First-principles data

Within r2SCAN+rVV10, BiIn2Y (space group #123) is found to have a second-order elastic constant C11 of 74.6 GPa, a second-order elastic constant C12 of 49.1 GPa, a second-order elastic constant C13 of 52.7 GPa, a second-order elastic constant C33 of 73.3 GPa, a second-order elastic constant C44 of 25.5 GPa and a second-order elastic constant C66 of 19.4 GPa.
beta-Gd2B4O9 was studied in r2SCAN meta-GGA, where its second-order elastic constant C11 equals 301 GPa, its second-order elastic constant C12 equals 85.6 GPa, its second-order elastic constant C13 equals 106 GPa, its second-order elastic constant C22 equals 263 GPa, its second-order elastic constant C23 equals 116 GPa and its second-order elastic constant C33 equals 295 GPa.